First-principles data

Task: estimate the r²SCAN+SOC result for the CoLaSr (001) surface in Cmcm (3.9 Å film).
Answer: DOS within ~0.2 eV of EF 0.935 states/eV per atom

Task: estimate the LDA result for a thin film exposing the (110) face of SnPd₂Hf (about 9 Å thick, with Zr for the outermost Hf).
Answer: DOS within ~0.2 eV of EF 0.666 states/eV per atom

Task: estimate the PBEsol result for a thin film exposing the (100) face of NbZr₂ (about 8 Å thick, with V for the outermost Nb).
Answer: DOS within ~0.2 eV of EF 1.541 states/eV per atom

Task: estimate the HSE06 result for a (101) film of Nb2Co (about 10 Å thick, with Fe for the outermost Co).
Answer: DOS within ~0.2 eV of EF 0.746 states/eV per atom